## a-InGaZnO4 with interstitial O, at a site where it rests at charge 0 as a peroxide ion, with O bonded to Ga at 1.86 Å, and O bonded to Zn at 2.01 Å, In at 2.15 Å
HISS results
remark: a learned potential made the glass; not checked against measurements, and a related check on crystals missed; a single hole may be bound too weakly; one site in one model
transition level below conduction band (0/-1): 0.82 eV
transition level below conduction band (-1/-2): 1.78 eV
transition level above valence band (0/-1): 2.63 eV
transition level above valence band (-1/-2): 1.67 eV